Computed values

According to transition-state theory on r2SCAN+rVV10, the reaction [C4H12NSi]* + Mo(CO)6 → [C4H12NSi]Mo(CO)5* + CO at a full inhibitor layer of bis(dimethylamino)dimethylsilane (bound by SiMe2(NMe2)2 + H* → SiC4H12N* + C2H7N; 2.1 per nm²) on non-crystalline SiO2 with 4.1 surface OH groups per square nanometer (1.45 nm² surface unit cell, gas-phase pressure of 10 Pa) (remark: not checked against measurements; one patch of a glass that a learned potential made; the slab has a lower form; with estimated vibrations) has a log10 of the site-normalized net reaction rate in s⁻¹ at 150 °C, with competing channels neglected of -13.4, a log10 of the site-normalized net reaction rate in s⁻¹ at 250 °C, with competing channels neglected of -10.8 and a log10 of the site-normalized net reaction rate in s⁻¹ at 350 °C, with competing channels neglected of -9.1.